The reaction HF(g) → F(surface) + 1/2 H2(g) on 4H polytype SiC(11-20), adsorbed F coverage 1.9 nm⁻² on the initially clean surface (1.07 nm² cell) was studied in rev-vdW-DF2//r²SCAN+rVV10 (remark: r2SCAN+rVV10 missed its lab check on metals), where its mean energy change of the reaction on going from zero to this coverage equals -1.69 eV.